Computed values

With HSE06@PBE, we obtain for GaLuO3 [Cm, #8] (remark: doubtful: the cells may differ in a second way, such as a distortion that only some of them made, so their differences needn't come from the stated change) a calculated minimum vertical band gap of 4.439 eV.
With DFT (PBE), we obtain for ordered PbS0.2Se0.2Te0.6 [I4mm, #107] a calculated minimum vertical band gap of 0.534 eV.
With HSE06 hybrid DFT, we obtain for MgHgZnS3 [P3m1, #156] a calculated minimum vertical band gap of 1.986 eV.
Calculations on GeGa2Sb2Se7 [P3m1, #156] with r2SCAN meta-GGA yield a calculated minimum vertical band gap of 0.581 eV.